r²SCAN run on MnP-type NiSi (Pnma), vacancy-assisted diffusion of substitutional niobium on nickel sites, path: the lowest for long-range travel along one line (remark: not checked against measurements) finished: migration energy = 1.95 eV
PBEsol on r2SCAN geometries run on V2N (P-31m), Cu migration by the interstitial mechanism (remark: not checked against measurements) finished: activation energy for migration within the (001) plane = 1.08 eV, migration energy for three-dimensional diffusion = 2.14 eV, formation energy of the highest transition state for Cu migration, referenced to bulk Cu = 6.00 eV
RPBE on r2SCAN geometries run on HfN (Fm3̄m), vacancy-mediated migration of titanium, on the Hf sublattice, in a pair with one Hf vacancy (remark: not checked against measurements; activation energies built on it missed their lab check) finished: migration energy for three-dimensional diffusion = 3.85 eV, highest saddle-point energy for solute jumps, relative to the most stable solute–vacancy pair = 3.39 eV
RPBE run on the Ir adatom on fcc Ir(311), ideal cut (remark: the same calculation in r2SCAN missed its lab check) finished: hopping barrier along [01̄1] = 0.91 eV, total diffusion barrier along [01̄1] (formation energy plus migration barrier) = 1.38 eV, E_m⊥, migration barrier perpendicular to the [01̄1] direction = 1.42 eV, activation energy Q for diffusion across the [01̄1] direction, including formation and migration = 1.89 eV
r²SCAN run on Si adatom on the Ca/Si-terminated (001) surface of CrB-type CaSi, bulk-terminated surface (remark: this method missed its lab check on pure metals' adatoms; a lower path may exist; uses lower magnetic states in which it wasn't relaxed; this ideal face wouldn't be stable in equilibrium) finished: E_m⊥, migration barrier perpendicular to the [100] direction = 1.79 eV, sum of formation and migration energies for diffusion across [100], stoichiometric composition at 300 °C = 2.02 eV
PBEsol on r2SCAN geometries run on NiAl (Pm-3m), Pd migration by the vacancy mechanism, on Ni's site, paired with a vacancy of Ni (remark: not checked against measurements; an upper bound; activation energies built on it missed their lab check) finished: migration energy for three-dimensional diffusion = 2.61 eV, highest saddle-point energy for solute jumps, relative to the most stable solute–vacancy pair = 2.49 eV
RPBE on r2SCAN geometries run on ZrN (Fm-3m), Mo migration by the vacancy mechanism, on Zr's site, paired with a vacancy of Zr (remark: not checked against measurements; activation energies built on it missed their lab check) finished: migration energy for three-dimensional diffusion = 3.68 eV, highest saddle-point energy for solute jumps, relative to the most stable solute–vacancy pair = 3.68 eV
r²SCAN run on RuAl (Pm3̄m), vacancy-mediated migration of manganese, on the Ru sublattice, in a pair with one Ru vacancy (remark: not checked against measurements; an upper bound; activation energies built on it missed their lab check) finished: migration energy for three-dimensional diffusion = 2.24 eV, highest saddle-point energy for solute jumps, relative to the most stable solute–vacancy pair = 2.12 eV
r²SCAN run on Pt₂Si (I4/mmm), silicon self-interstitial (Siᵢ) (remark: this method missed its lab check on diffusion in compounds) finished: basal-plane migration energy = 1.15 eV, basal-plane diffusion activation energy Q, E_f + E_m, stoichiometric composition at 300 °C = 4.26 eV
RPBE run on diffusion of the Co self-interstitial along the Σ11 (113)[1-10] symmetric tilt grain boundary in fluorite CoSi2 (remark: not checked against measurements) finished: migration barrier E_m, [11̄0] direction = 1.89 eV
PBEsol on r2SCAN geometries run on Nb2N (P-31m), Co migration by the interstitial mechanism (remark: not checked against measurements; a lower path may be missing) finished: activation energy for migration within the (001) plane = 1.37 eV, upper limit on the migration energy for diffusion in all three dimensions = 2.22 eV, formation energy of the highest transition state for Co migration, referenced to bulk Co = 4.67 eV
r²SCAN run on TiN, vacancy-assisted diffusion of substitutional oxygen on nitrogen sites, path: the lowest for long-range travel (remark: not checked against measurements) finished: migration energy = 3.32 eV
r²SCAN run on Ru vacancy on CsCl-structured RuSi(111) with Si termination, bulk-truncated surface, most stable termination (remark: this method missed its lab check on pure metals' adatoms; this ideal face wouldn't be stable in equilibrium) finished: migration energy = 2.59 eV, diffusion activation energy Q = E_f + E_m, stoichiometric crystal at 300 °C = 3.08 eV
PBEsol on r2SCAN geometries run on HfB₂ (P6/mmm), vacancy-mediated migration of copper, on the Hf sublattice, in a pair with one Hf vacancy (remark: not checked against measurements; an upper bound; activation energies built on it missed their lab check) finished: activation energy for migration within the (001) plane = 4.61 eV, upper limit on the migration energy for diffusion in all three dimensions = 8.83 eV, highest saddle-point energy for solute jumps, relative to the most stable solute–vacancy pair = 0.19 eV
PBEsol run on m-HfO₂, Beᵢ diffusion, path: the lowest for long-range travel along one line, charge +2 (remark: not checked against measurements) finished: migration energy = 0.62 eV
r²SCAN run on ZrSi₂ (Cmcm), paired Zr and Si vacancies (remark: this method missed its lab check on diffusion in compounds; a lower path may exist) finished: energy barrier for migration in the a direction, E_m = 2.31 eV, activation energy for diffusion along a (formation + migration), stoichiometric crystal at 300 °C = 4.73 eV, migration energy along the c axis = 2.28 eV, activation energy for diffusion along c (formation + migration), stoichiometric crystal at 300 °C = 4.70 eV
RPBE on r2SCAN geometries run on TaN (P6̄m2), vacancy-mediated migration of titanium, on the Ta sublattice, in a pair with one Ta vacancy (remark: not checked against measurements; a lower path may be missing; activation energies built on it missed their lab check) finished: activation energy for migration within the (001) plane = 3.46 eV, highest saddle-point energy for solute jumps, relative to the most stable solute–vacancy pair = 2.64 eV
PBEsol on r2SCAN geometries run on W (Pm3̄n), Cuᵢ diffusion (remark: not checked against measurements; activation energies built on it missed their lab check) finished: migration energy for three-dimensional diffusion = 0.55 eV
r²SCAN run on α-Al2O3 (R-3c), Zn migration by the vacancy mechanism, path: the lowest for long-range travel along one line, on Al's site, paired with a vacancy of Al, charge -4 (remark: the pair may not be bound; not checked against measurements) finished: migration energy = 2.36 eV
HSE06 on r2SCAN geometries run on Ta₅N₆ (P6₃/mcm), Alᵢ diffusion (remark: not checked against measurements; a lower path may be missing; a hybrid on so coarse a k-mesh is unreliable in a metal) finished: activation energy for migration within the (001) plane = 3.58 eV
HSE06 on r2SCAN geometries run on MoC (P6̄m2), Alᵢ diffusion (remark: not checked against measurements; a hybrid on so coarse a k-mesh is unreliable in a metal) finished: activation energy for migration within the (001) plane = 2.01 eV
PBEsol run on C54 TiSi₂ (Fddd), vacancy-assisted diffusion of substitutional aluminum on titanium sites, path: the lowest for long-range travel within one plane (remark: not checked against measurements) finished: migration energy = 4.10 eV
r²SCAN run on CuAl₂ (I4/mcm), vacancy-mediated migration of gold, on the Al sublattice, in a pair with one Al vacancy (remark: not checked against measurements; an upper bound; activation energies built on it missed their lab check) finished: activation energy for migration in the [001] direction = 0.49 eV, upper bound on the migration barrier within the (110) plane = 0.70 eV, upper limit on the migration energy for diffusion in all three dimensions = 0.90 eV, highest saddle-point energy for solute jumps, relative to the most stable solute–vacancy pair = 0.45 eV
RPBE run on Al₂Ca (Fd3̄m), complex of one Ca atom on an Al site and one Al vacancy (remark: the same calculation in r2SCAN missed its lab check on diffusion in compounds) finished: migration energy = 0.98 eV, activation energy for diffusion (formation + migration), stoichiometric crystal at 300 °C = 3.58 eV